Calculated properties

We ran r²SCAN+rVV10 on Ba2 Be1 N2 O2 Si1 in C2/m and found that its calculated energy gap is 3.32 eV.

We ran DFT (r2SCAN) on Cd2 Cl1 P1 S1 Zn1 in Cc and found that its calculated energy gap is 1.57 eV.

When Al1 P1 S1 Zn1 in Pca21 is calculated with hybrid DFT (HSE06), the calculated energy gap is 3.41 eV.

When GaAsO4 (gallium arsenate) in Pnma is calculated with hybrid DFT (HSE06), the calculated energy gap is 4.65 eV.

We ran hybrid DFT (HSE06) on scheelite gadolinium vanadate and found that its calculated energy gap is 4.46 eV.

When Mg15Ti16RuO48 in P1 is calculated with G0W0 with spin-orbit coupling, the calculated energy gap is 2.25 eV.

We ran evGW0 on TlIn7P8 in F-43m and found that its calculated energy gap is 1.12 eV.

When C3 In2 N6 in P63/mcm is calculated with hybrid DFT (HSE06), the calculated energy gap is 1.76 eV.

We ran hybrid DFT (HSE06) on Ge3 Ir2 Te3 in R-3 and found that its calculated energy gap is 1.24 eV.

We ran DFT (r2SCAN) on K1 La2 Te3 in P-3m1 and found that its calculated energy gap is 0.00 eV.

We ran HSE06+D3 on BiInF8 in P-1 and found that its calculated energy gap is 3.68 eV.

We ran hybrid DFT (HSE06) on Ag13 O37 Sb12 in R3 and found that its calculated energy gap is 0.00 eV.